We ran r2SCAN on cubic Ba2LaFeO6 (barium lanthanum iron oxide) in Fm-3m (remark: not the ground state) and found that its mean electron effective mass is 1.14 m_e. When orthorhombic BiY2SbO8 in Cmmm is calculated with r2SCAN, the mean electron effective mass is 0.32 m_e. We ran WC on RbY2TlS4 in P-6m2 and found that its mean electron effective mass is 0.80 m_e. When tetragonal MgCdSn2P4 (magnesium cadmium tin phosphide) in I-4 is calculated with r2SCAN, the mean electron effective mass is 0.12 m_e. When Ba2AuAs in R-3m is calculated with LDA (VWN), the mean electron effective mass is 0.25 m_e. When monoclinic LaScTa2O8 (lanthanum scandium tantalum oxide) in C2 is calculated with r2SCAN, the mean electron effective mass is 1.48 m_e. When FrCsBaSrF6 in F-43m is calculated with r2SCAN, the mean electron effective mass is 0.45 m_e. When orthorhombic ordered SrS0.25Se0.75 in Pmmm is calculated with PBEsol (remark: doubtful), the mean electron effective mass is 0.38 m_e. When triclinic Zn2GeSiSb3P in P1 is calculated with LDA (remark: doubtful: the gap is so narrow that the bands may be inverted), the mean electron effective mass is 0.14 m_e. We ran HSE06 on ZrSnS3Se in C2/m and found that its mean electron effective mass is 0.24 m_e. When InGa5P6 in P3m1 is calculated with PBEsol, the mean electron effective mass is 0.18 m_e. When monoclinic Y2H2O2SeS in Pm is calculated with r2SCAN, the mean electron effective mass is 2.19 m_e.